First-principles data

* LaYSc2Co [P4/mmm]: r2SCAN meta-GGA formation energy from the elements -0.01 eV/atom
* Li5Ni3Ti2O10 [P-1]: r2SCAN+U μ_0M_s 0.33 T
* Ni8 Ta1 [I4/mmm]: r2SCAN meta-GGA net magnetic moment μ 0.28 μB/atom
* Sr2RhHfO6 [Fm-3m]: r2SCAN meta-GGA absorptive part of the interband relative permittivity at 3 eV 0.80, absorptive part of the interband relative permittivity at 5 eV 4.0
* As2 Te6 Ti1 [C2/m]: r2SCAN+rVV10 ħω_p (intraband, unscreened) 3.57 eV, minimum unscreened plasma energy over polarizations 2.24 eV, energy of the lowest-lying plasmon 17.81 eV, solar absorptance α$_s$ (opaque) 43 %, T$_{vis}$ of a 10 nm film 22 %, spectral extent of optical hyperbolicity 0.08 eV
* usovite-type Ba$_2$CaCoFe$_2$F$_{14}$: r2SCAN+U Co magnetic moment -2.61 Bohr magnetons, Fe magnetic moment 4.05 Bohr magnetons
* La6 Mg1 Sn1 [P4/mmm]: r2SCAN meta-GGA μ_0M_s 0.024 T, spin polarization P at the Fermi energy 3 %
* Mo1 O8 Sc2 Zr1 [Cmmm]: r2SCAN shifted to the HSE06 gap n$_a$(589 nm) 2.49, index of refraction along b at a wavelength of 589 nm 2.22, index of refraction along c at a wavelength of 589 nm 2.44